crystal, case, functional, length of the newly formed Ru–H bond in the first product [Å], "Ru-H Mayer BO (bond formed, product 1)", Hirshfeld partial charge on the Ru atom of the first product [e], newly formed Al–O bond distance in product 2 [Å], Al–O Mayer bond order in the second product (new bond), Hirshfeld atomic charge of Al in the second reaction product [e]
the gas-phase ligand exchange Ru(acac)2(CO)2 + AlH3 → RuH(acac)(CO)2 + AlH2(acac), acac: acetylacetonate, ωB97X-D3(BJ), 1.54, 0.95, 0.36, 1.84, 1.38, 0.41